Simulation summary

When Ni12Be7 in R-3 is calculated with r2SCAN meta-GGA, the magnetization M is 0.13 μB per atom. When ScZrNb2N4 in R-3m is calculated with GGA-PBEsol, the magnetization M is 0.00 μB per atom. When Zn4GeO6 in P3 is calculated with HSE06 hybrid DFT, the magnetization M is 0.00 μB per atom. We ran r2SCAN+rVV10 on Rb2GeSbS4I in P21 and found that its magnetization M is 0.00 μB per atom. We ran GGA-PBEsol on Mg13Se7S6 in R-3 and found that its magnetization M is 0.00 μB per atom. When K3MoO4 in P-1 is calculated with r2SCAN+U (remark: the magnetic order is undecided), the magnetization M is 0.12 μB per atom. We ran r2SCAN meta-GGA on spinel MgRh2O4 in Fd-3m and found that its magnetization M is 0.00 μB per atom. When AgCuSiTe3 in Cc is calculated with r2SCAN meta-GGA, the magnetization M is 0.00 μB per atom.